{"compound": "InNiGaF6", "space_group": "#149", "method": "r2SCAN", "Debye temperature from elastic constants [K]": 250.9}
{"compound": "Al3RhCo4Ir4", "space_group": "P2/m", "method": "PBEsol", "magnetization M [Bohr magnetons per atom]": 0.28}
{"compound": "ordered Sr0.5Ca0.5SnO3", "space_group": "#123", "method": "rigid-ion Morse (force field)", "lowest zone-centre optic mode frequency (negative when imaginary) [cm^-1]": -156.7}
{"compound": "ScGeBiTe4", "system": "atomically thin sheet, +1.5% biaxial strain in its plane", "method": "HSEsol", "remark": "doubtful", "CBM depth below vacuum [eV]": 5.13}
{"compound": "Pt4CuZn3", "space_group": "#139", "system": "+3% biaxial strain in the (110) plane, other dimensions held", "method": "r2SCAN", "average nearest-neighbour interatomic distance [Å]": 2.707, "shortest Pt–X distance (X in the first shell) [Å]": 2.705, "maximum first-shell Pt–neighbour separation r_max [Å]": 2.925}
{"compound": "Zr2Hf2PtSe10", "space_group": "#156", "system": "+0.75% uniaxial strain along [11-20]", "method": "r2SCAN+rVV10", "lattice parameter along the a axis [Å]": 3.759, "unit-cell parameter c [Å]": 30.23, "ρ [g/cm³]": 6.811, "average nearest-neighbour interatomic distance [Å]": 2.644, "shortest Se–X distance (X in the first shell) [Å]": 2.521, "maximum first-shell Se–neighbour separation r_max [Å]": 2.692}
{"compound": "UPtSn", "space_group": "#189", "system": "+1.5% uniaxial strain along [1-100], other dimensions held", "method": "HISS", "calculated Eg [eV]": 0.00}
{"compound": "WPt2Co", "space_group": "#63", "system": "at 4 GPa", "method": "HSE06", "calculated Eg [eV]": 0.00}
{"compound": "C2HCl5", "space_group": "Pnma", "system": "at 1.5 GPa", "method": "rVV10", "mean atomic volume [Å³ per atom]": 18.9}
{"compound": "BaAl2ZrO6", "space_group": "P21/c", "system": "-2.4% biaxial strain in the (001) plane", "method": "mBJ", "calculated direct gap Eg,dir [eV]": 5.261}
{"compound": "Ag4Co", "space_group": "Ibam", "system": "+1.5% uniaxial strain along [100], other dimensions held", "method": "PBEsol", "magnetization M [Bohr magnetons per atom]": 0.32}
{"compound": "spinel CdIn2O4", "space_group": "Fd-3m", "method": "DD-r2SCANH", "calculated direct gap Eg,dir [eV]": 3.215}